Simulation summary

Task: estimate the r²SCAN result for tetragonal AlPdLa$_2$ (space group P4/mmm, no. 123).
Answer: shortest La–Pd bond length 3.17 Å and shortest La–Al bond length 3.32 Å

Q: What does r²SCAN give for monoclinic Au$_7$Pt$_3$ (space group C2/m, no. 12)?
A: The shortest Pt–Au bond length is 2.82 Å and the Au–Au nearest-neighbor distance is 2.85 Å.